formula  space group  case  theory  remark  result
ReTi<sub>2</sub>  P-3m1, trigonal  -  rev-vdW-DF2  -  mean atomic volume 15.5 Å3/atom
monoclinic barium carbonate  -  pressurized to 8 GPa  LC-ωPBE+SOC  -  theoretical minimum direct band gap 12.51 eV
NiIr<sub>3</sub>Co  Cm, monoclinic  -  DFT (r2SCAN)  -  magnetic moment per atom 0.56 μ_B/atom
dinickel boride (Ni<sub>2</sub>B)  I4/mcm, tetragonal  ε<sub>biax</sub> = +1% in the (001) plane  hybrid DFT (HSE06)  -  DOS within ~0.2 eV of E<sub>F</sub> 0.390 states/eV per atom; strain energy 2.728 meV/atom; average in-plane normal stress (+ tensile, − compressive) 4.667 GPa
lithium hexafluorophosphate (LiPF<sub>6</sub>)  Fm-3m, cubic  -  DFT (PBEsol)  -  min. optical phonon freq. at Γ (imag. as negative) -47.05 cm-1
SiSn  Pmna, orthorhombic  -  DFT (r2SCAN)  -  theoretical energy gap 0.00 eV
Sn<sub>2</sub>HfTe<sub>6</sub>  P-3m1, trigonal  -  rVV10  -  theoretical energy gap 0.00 eV
Zr4N2SbS  P-6m2  -  SevenNet-0 (machine-learned potential)  -  Hill-averaged shear modulus G<sub>H</sub> 53.61 GPa; Hill-averaged Young's modulus 142.8 GPa; c<sub>11</sub> 201.3 GPa; c<sub>12</sub> 101.1 GPa; c<sub>13</sub> 113.9 GPa; c<sub>33</sub> 219.2 GPa
Sn<sub>5</sub>SSe<sub>2</sub>Te<sub>2</sub>  R-3m, rhombohedral  with the lattice vectors of Pb<sub>5</sub>SSe<sub>2</sub>Te<sub>2</sub>  DFT (r2SCAN)  doubtful: the gap is so narrow that the bands may be crossed or inverted  theoretical minimum direct band gap 0.097 eV
Ga₂InPdLa  I-4m2  keeping the LaPdHgGa₂ lattice  SevenNet-l3i5 (machine-learned potential)  without LO-TO splitting  highest Γ-point phonon frequency 234 cm-1
GeSi<sub>2</sub>  I-4m2, tetragonal  ε<sub>biax</sub> = -1% in the (001) plane  SCAN  -  strain energy 2.348 meV/atom; average in-plane normal stress (+ tensile, − compressive) -1.797 GPa
Ir<sub>2</sub>CaGe<sub>2</sub>  I4/mmm, tetragonal  -  DFT-LDA  -  mean atomic volume 17.4 Å3/atom